Calculated properties

## 4H-CSi, Al substituting for C, 4H, C(h) site, charge state +1, 2 unpaired electrons, free-carrier scattering neglected, defect concentration 1×10²⁰ cm⁻³
PBEsol (partly with r²SCAN force constants) + T-matrix and Boltzmann transport results
remark: the same calculation in r2SCAN missed its lab check on dopants that give free carriers; the defect's scattering is probably a little low; leaves out scattering by the defect's spin or reorientation; from a small supercell, whose images affect the defect strongly; sensitive to a small gap between the defect's levels
mean phonon-defect scattering rate (2 THz): 1.4 ns⁻¹
mean phonon-defect scattering rate (3 THz): 11 ns⁻¹
mean phonon-defect scattering rate (4 THz): 230 ns⁻¹
mean phonon-defect scattering rate (6 THz): 180 ns⁻¹
mean phonon-defect scattering rate (8 THz): 220 ns⁻¹
mean phonon-defect scattering rate (12 THz): 140 ns⁻¹